Calculated properties

r²SCAN on HSE06 geometries run on cubic Y2O3 (space group Ia-3), Hf_Y–F_O, charge -1, spin 1/2, on the Y site with 6 O at a mean 2.28 Å, about C1 symmetry, nucleus: Y with 6 O at 2.24 to 2.38 Å, 3.71 Å from the atom with the most spin (remark: hardly checked against measurements for such a metal; the orbital term is left out, and may be large; the isotropic part lacks core polarization) finished: A_iso(⁸⁹Y) = -18.3 MHz, axial component b of the ⁸⁹Y hyperfine tensor (where A∥ = a + 2b) = -3.09 MHz